Computed values

hydrogenated amorphous silicon carbide (SiC:H) with 42% H (modelled as Si40C44H60), reaction Si-Si + NH3 → Si-NH2 + H-Si of one molecule with one Si-Si bond, at one 2.39 Å bond picked for a low transition state, with the attacked Si bonded to 2 C and 2 Si, and the leaving Si to 1 H, 2 C and 1 Si at angles of 98°, 116° and 116° to the bond by r2SCAN+rVV10 (remark: the glass is a bond-switching model) => zero-point vibrational energy correction for the pre-reactive complex with respect to the separated molecule and glass 0.08 eV, ZPE of the transition state minus that of the free gas and the empty glass 0.05 eV, ZPVE contribution to the reaction energy ΔE<sub>r</sub> (w.r.t. the gas-phase reactant and guest-free glass) 0.03 eV
amorphous SiOC (9 at.% C, no H, modeled as Si<sub>42</sub>C<sub>10</sub>O<sub>64</sub>), reaction Si-C + NH3 → Si-NH2 + H-C of one molecule with one Si-C bond, at one 1.96 Å bond picked for a low product, with the attacked Si bonded to 3 O and 1 C, and the leaving C to 4 Si at angles of 105°, 106° and 127° to the bond by r2SCAN+rVV10 (remark: the glass is a bond-switching model; other bonds change too) => zero-point vibrational energy correction for the pre-reactive complex with respect to the separated molecule and glass 0.17 eV